{"formula": "Y3MgAl2", "sg": "P4/mmm, no. 123", "xc": "DFT (r2SCAN)", "Fermi-level DOS projected onto Y 4d orbitals (per eV per Y atom)": 0.74, "Fermi-level DOS projected onto Al 3p orbitals (per eV per Al atom)": 0.20}
{"formula": "HfZrPd4Al2", "sg": "P-6m2", "xc": "DFT (r2SCAN)", "Fermi-level DOS projected onto Hf 5d orbitals (per eV per Hf atom)": 0.96, "Fermi-level DOS projected onto Zr 4d orbitals (per eV per Zr atom)": 1.10, "Fermi-level DOS projected onto Pd 4d orbitals (per eV per Pd atom)": 0.16, "Fermi-level DOS projected onto Al 3p orbitals (per eV per Al atom)": 0.81}
{"formula": "Ca3Rh2Ge7", "sg": "Cmmm, no. 65", "xc": "DFT (r2SCAN)", "Rh-site V_zz [×10²¹ V/m²]": -3.99, "EFG asymmetry (Rh)": 0.14}
{"formula": "Ba2UTiS6", "sg": "C2/m", "xc": "hybrid DFT (HSE06)", "calculated band-gap energy [eV]": 0.83}
{"formula": "CrV2MoO6", "sg": "R3, no. 146", "xc": "r²SCAN+U", "C15 [GPa]": 7.8}
{"formula": "NaLiU2S5", "sg": "I4/m, no. 87", "xc": "DFT (r2SCAN)", "calculated band-gap energy [eV]": 0.65}
{"formula": "K5ReO6", "sg": "C2/m, no. 12", "xc": "r²SCAN shifted to the HSE06 gap", "direct absorption onset at α = 1 μm⁻¹ [eV]": 4.10, "calculated absorption threshold measured from the band-gap energy [eV]": 0.28, "direct absorption onset at α = 10 μm⁻¹ [eV]": 4.44, "coefficient of direct absorption for 589 nm light [per μm]": 0.00, "photovoltaic efficiency limit of a 0.5 μm film from direct optical transitions [%]": 0.0}
{"formula": "CeScSi-type TbTiGe", "xc": "DFT (r2SCAN)", "site-projected moment m(Tb), neglecting 4f moments [μB]": 0.22, "site-projected moment m(Ti), neglecting 4f moments [μB]": 1.02, "site-projected moment m(Ge), neglecting 4f moments [μB]": -0.08}